Crystal; Space group; System; Theory; Remark; ΔE_sub [eV]
CdHgZnSe3; Imm2; bismuth-for-mercury substitution (BiHg), 1 in 5; PBEsol; doubtful; 1.07
zinc-blende gallium arsenide; F-43m; aluminum-for-gallium substitution (AlGa), 1 in 16; PBE+D3(BJ); doubtful: it includes the strain energy of another functional's geometry; -0.21
AlB2N3; Imm2; oxygen-for-nitrogen substitution (ON) (4-fold site), 1 in 15; PBE; -; 0.06
3C-silicon carbide; F-43m; aluminum-for-silicon substitution (AlSi), 1 in 27; PBE; -; 1.68